Calculated properties

r2SCAN meta-GGA predicts that HfSn2O6 in No. 136 has a net spin moment of 0.0 μ_B/atom. r2SCANh predicts that Sr2NbO3N in No. 39 has a net spin moment of 0.0 μ_B/atom. r2SCAN meta-GGA gives K2SrCdSb2 in No. 26 a net spin moment of 0.0 μ_B/atom. GGA-PBE predicts that silver(I) metaphosphate in No. 82 has a net spin moment of 0.0 μ_B/atom. r2SCAN meta-GGA predicts that Pa2UBi in No. 123 has a net spin moment of 0.0 μ_B/atom. r2SCAN+U predicts that Na3Ni3PtO8 in No. 2 (remark: the magnetic order is undecided) has a net spin moment of 0.2 μ_B/atom. r2SCAN+U+rVV10 gives vanadium(II) oxide in No. 63 a net spin moment of 0.0 μ_B/atom. r2SCAN meta-GGA gives Rb2CuAuF8 in No. 69 a net spin moment of 0.0 μ_B/atom.